According to r²SCAN+rVV10, Rh₂WO₇ [#4] has a formation energy of -1.49 eV per atom.
At the DFT-r2SCAN level, MnFe₃Al₈ [#136] shows a shear modulus of 114.8 GPa and a Young's modulus of 262 GPa.
At the r²SCAN+U level, NiGaO3 [P21/c] shows a largest atomic moment of 1.56 μB, a magnetisation of 0.25 T and a lead of parallel spins over the best other order of 6 meV per magnetic atom.
At the DFT-r2SCAN level, a NdMn₂Si₂(103) slab [#139] shows a work function of 3.74 eV.
At the r²SCAN+rVV10 level, LaNdMn₂As₂Te₂ [#156] (remark: 4f moments left out) shows a net magnetic moment of 0.00 μB per atom.
According to DFT-PBEsol, SrC2 [P2] has a calculated band gap of 0.06 eV.
At the r²SCAN+U level, Gd4MgMnCr2O12 [P-1] shows a bulk modulus of 186 GPa.
At the DFT-r2SCAN level, Cr₂FeP₃ [#62] shows a density of 5.42 g/cm³, an energy above competing phases of 47 meV/atom, a cohesive energy of 4.12 eV/atom and a states at Fermi level of 0.16 per eV per atom.
According to r²SCAN+U, AgNi₄O₅ [#12] has a net magnetic moment of 0.00 μB per atom.
At the r²SCAN+U level, Ni₂Ga₂O₅ [#51] shows a density of 6.22 g/cm³ and an energy above competing phases of 30 meV/atom.
At the the learned potential PET-MAD, at its own relaxed structure and not DFT's level, Y₂Zn₂O₅ [#15] shows a volume in a learned potential, at its own relaxed structure of 13.93 Å³ per atom, a formation energy in a learned potential, at its own relaxed structures of -2.805 eV per atom and an energy above rivals in a learned potential, at its own relaxed structures of 97 meV per atom.
At the r²SCAN+rVV10 level, cobalt monocarbide [#164] shows a density of 6.15 g/cm³, an energy above competing phases of 33 meV/atom, a cohesive energy of 6.32 eV/atom and a states at Fermi level of 0.34 per eV per atom.
According to DFT-PBEsol, ScTi9Te12 [C2/m] has a shear modulus of 40 GPa and a Young's modulus of 100 GPa.
According to DFT-r2SCAN, Tb₂ScGe₂ [#127] (remark: 4f levels left out) has a calculated band gap of 0.00 eV.
According to DFT-r2SCAN, Ba5GeN2 [Pm] has a density of 4.56 g/cm³, an energy above competing phases of 71 meV/atom, a cohesive energy of 3.52 eV/atom and a states at Fermi level of 0.43 per eV per atom.
At the DFT-HSE06 level, BaYO(BO₃) [#62] shows a volume of 14.9 Å³ per atom.